Simulation summary

Crystal	Space group	Case	Theory	Remark	Surface formation energy [J m⁻²]
Au2Ag3	Immm	(001) surface, 21.5 Å film	MACE-MPA-0 (machine-learned potential)	-	0.84
MnFe3PtNi3(110) slab	P4mm	d_slab = 9.2 Å	r2SCAN	-	2.18
Rb2CoF4(001) slab	I4/mmm	d_slab = 20.5 Å	r2SCAN	-	0.16
Nb2W2Mo3	C2/m	(100) surface, 9.9 Å film	r2SCAN+SOC	doubtful: it includes the strain energy of another functional's geometry	3.29
Ba3Ni2O6	I4/mmm	(101) surface, 3.8 Å film	HSE06	doubtful: it includes the strain energy of another functional's geometry	0.61
TaFeGe(11-20) slab	P63mc	d_slab = 6.1 Å	PBEsol	doubtful	2.42
EuC2(100) slab	I4/mmm	d_slab = 5.7 Å	MACE-MPA-0 (machine-learned potential)	-	1.21
CoCu5Sn6(11-20) slab	R-3	d_slab = 10.6 Å	r2SCAN	-	1.01
MoIr8	I4/mmm	(100) surface, 4.1 Å film	SG4	doubtful: it includes the strain energy of another functional's geometry	3.43
Ti5Sb(010) slab	Cmmm	d_slab = 13.0 Å	r2SCAN+SOC	-	2.26
LaTeO4F	C2/m	(010) surface, 7.6 Å film	SevenNet-0 (machine-learned potential)	-	0.28
KSmF4(001) slab	Pnma	d_slab = 15.3 Å	SevenNet-l3i5+D3(BJ) (machine-learned potential)	-	0.59